intermetallic Rh2In (Pnma, #62) was studied in r2SCAN meta-GGA, where its avg. Im ε_inter for λ from 800 to 2500 nm equals 58.
strontium zinc bismuth nitride (Sr2ZnBiN) (P4/mmm, #123) was studied in r2SCAN meta-GGA, where its avg. Im ε_inter for λ from 800 to 2500 nm equals 13.
scandium nickel phosphide (ScNi2P2) (P4/nmm, #129) was studied in r2SCAN meta-GGA, where its avg. Im ε_inter for λ from 800 to 2500 nm equals 35.
Within r2SCAN meta-GGA, intermetallic TiIrPdZn (I-4m2, #119) is found to have an avg. Im ε_inter for λ from 800 to 2500 nm of 25.
Within r2SCAN meta-GGA, barium scandium palladium phosphide (Ba2ScPd7P3) (I-4m2, #119) is found to have an avg. Im ε_inter for λ from 800 to 2500 nm of 24.
Within r2SCAN meta-GGA, Cr3Ni5 (Cmmm) is found to have an avg. Im ε_inter for λ from 800 to 2500 nm of 48.
calcium nickel silver nitride (Ca2NiAgN) (P4/mmm, #123) was studied in r2SCAN meta-GGA, where its avg. Im ε_inter for λ from 800 to 2500 nm equals 18.
yttrium tin telluride (YSn2Te4) (Cmcm, #63) was studied in r2SCAN+rVV10, where its avg. Im ε_inter for λ from 800 to 2500 nm equals 7.2.